formula  symmetry  case  method  remark  result
wet-etch step in which aqueous OH⁻ breaks the Si-H bond of the silicon model cluster SiH(SiH3)F-H  -  plus 3 explicit H2O, etchant conc. 1 M, proceeding associatively  ωB97M-V/SMD//B3LYP-D4  this method missed its lab check; another path, with a much lower barrier, may be taken instead; rough, as its top isn't a saddle  Gibbs free energy barrier at 25 °C (largest rise from the reactants or any preceding minimum) 42.2 kJ/mol; log10 of the Eyring rate constant per bond (s⁻¹) at 25 °C and 1 M etchant 5.4
C_i near the a-HfO2/a-InGaZn4O7 interface  -  1.1 Å into the amorphous InGaZn4O7 from interface 2, bonded to 3 O at charge +4, bonded to 1 In + 2 O at charge 0  HSE06  one site in one model; its depth differs with its charge; this method missed its lab check  C-13 Fermi contact hyperfine constant A_iso of the most spin-polarized atom, charge state +3 444.0 MHz
scandium diffusion along the Σ11 (113)[1-10] symmetric tilt grain boundary in face-centered cubic rhodium  -  -  RPBE  the same calculation in r2SCAN missed its lab check  substitutional Sc energy relative to the most stable Sc site there 0.00 eV; excess energy of the Sc_Rh–V_Rh defect complex over the most favorable Sc state there 0.71 eV
Pd2Si (palladium silicide)  P-62m  ruthenium incorporated on the silicon sublattice, energetically preferred site among the inequivalent ones  PBEsol on r2SCAN geometries  -  Ru site moment, m(Ru) 0 μ_B
clean InSb (110)  -  reaction Zn(C2H5)2(g) → ZnC2H5* + C2H5* (dissociative adsorption; ZnC2H5 goes to the Sb atom and C2H5 to the In atom) at two bonded surface atoms (bare In and bare Sb), 1.80 nm² surface cell  ωB97M-V//r2SCAN+rVV10  not checked against measurements  binding energy before reaction (negative if bound) -0.99 eV; energy of reaction, from isolated reactants to product -1.15 eV
the reaction Al(Me-amd)(CH3)2* → Al(CH3)2* + Me-amd* on Al/Cu-terminated θ-CuAl2(101)  -  Me-amd: N,N'-dimethylacetamidinate  optB88-vdW//rev-vdW-DF2  the same calculation in rev-vdW-DF2 missed its lab check; the top lies below the separated reactants or products  ETS − EIS, with the adsorbed reactant as initial state 0.16 eV; ETS − E(gas-phase reactant) -1.31 eV
InP (indium(III) phosphide)  F-43m  ordered alloy with aluminum at a site fraction x = 1/8 on the indium sublattice, In7AlP8 (F-43m), uncharged cell, pure shear stress on (111) along [11-2], other stresses zero  HSE06 on r2SCAN geometries  on a coarse k-mesh that may miss the band edges  energy gap Eg at the strain where the r2SCAN stress is largest (top of the filled states to bottom of the empty states, vanishing if the solute adds free electrons or holes) 0.20 eV
AuAl2  Fm-3m  Y on Al's site  r²SCAN  -  QTAIM atomic charge q(Y) 1.68 e; Y site moment, m(Y) 0 μ_B; relaxation volume 17.2 Å^3; shortest Y-Au interatomic distance 2.76 Å; shortest Y-Al interatomic distance 3.11 Å
a-InGaO (In:Ga = 1:5)  -  O atom (bonded to 2 In and 1 Ga at 1.80 to 2.19 Å), undefected host, quenched structure no. 8  r²SCAN  such values missed their lab check; a learned potential made the glass  C_Q(¹⁷O) 4.20 MHz; electric field gradient asymmetry parameter 0.18
β-gallia  C2/m  zinc in an interstitial position, q = +2, without scattering by free carriers, defect density 1e20 cm^-3, b < c < a setting  HSE06 (partly with r2SCAN force constants) + T-matrix and Boltzmann transport  the same calculation in r2SCAN missed its lab check on dopants that give free carriers; the defect's scattering is probably a little low  lattice thermal conductivity κ_lat in the [100] direction at 300 K 9.17 W/(m K); κL along b at 300 K 13.8 W/(m K); phonon thermal conductivity normal to the (001) plane at 300 K 12.4 W/(m K)
ordered In0.5Al0.5P  P-4m2  copper incorporated on the aluminum sublattice  HSE06  this method missed its lab check on levels  ZPL of the conduction-band-to-defect transition (initial charge state -1) 1.22 eV; Franck–Condon shift for electron capture at charge -1 0.15 eV; average phonon energy for electron capture in charge state -1 30 meV; lower limit on the Huang–Rhys factor for electron capture by a center of charge -1 5.0; classical CC-diagram barrier to nonradiative electron trapping by a defect of charge -1 1.88 eV; luminescence peak if a centre of charge -1 captures an electron radiatively 1.07 eV
extra Ir atom in densified amorphous SiO2  -  charge state q = +2, electron chemical potential at midgap, average over the cells' most stable sites  HSE06 on r2SCAN geometries  not checked against measurements; the glass is a bond-switching model  insertion energy relative to an isolated Ir atom -0.03 eV
a-InZnO (In:Zn = 2:1)  -  O atom (bonded to 2 In and 2 Zn; 2.72 Å from the defect) at interstitial H (charge -1; as H on metal; nearest metals Zn at 1.7 Å, In at 1.9 Å, In at 2.7 Å, In at 3.1 Å and In at 3.2 Å)  r²SCAN  such values missed their lab check; a learned potential made the glass; usually not the lowest form at this charge  C_Q(¹⁷O) -2.79 MHz; electric field gradient asymmetry parameter 0.43
one In atom on free-standing monolayer 1H-WSe2 with two neighbouring empty Se columns  -  -  rev-vdW-DF2 on r2SCAN+rVV10 geometries  the same calculation in r2SCAN+rVV10 missed its lab check  most favorable site energy, adatom on the perfect sheet as reference -1.43 eV
bare p(2x2) Si(100) slab with buckled Si–Si dimers  -  band of the antisymmetric Hf-Cl stretch of Cl bonded to Hf (mixed with the motion of the slab's own bonds; one mode per cell) at the reacting site after the step HfCl3* → HfCl2* + Cl* (earlier: HfCl4 dissociates at its bond to Cl), cell area 1.2 nm²  r2SCAN+rVV10  not checked against measurements; the product may have lower forms; less sure, as it couples to atoms that were held  absolute IR intensity A per cell (E-field perpendicular to the surface) 6.6 km/mol
SiH3 adsorbate on the Si-terminated (011) surface of IrSi (axis setting b < a < c) precovered with 5.1 F atoms per nm²  -  surface cell area 1.57 nm²  optB88-vdW//rev-vdW-DF2  the same calculation in rev-vdW-DF2 missed its lab check on clean surfaces  E_f (vs. SiH4(g), H2(g)) -1.48 eV